Simulation summary

Task: estimate the HSE06 on r2SCAN+rVV10 geometries result for monoclinic (P21/c) ZrO2 with La on 6.25% of the cation sites and compensating vacancies on 1.56% of the O sites (stress-free, one quasi-random Zr30La2O63 cell) (remark: not checked against measurements).
Answer: calculated band-gap energy (counting any defect levels) 5.0 eV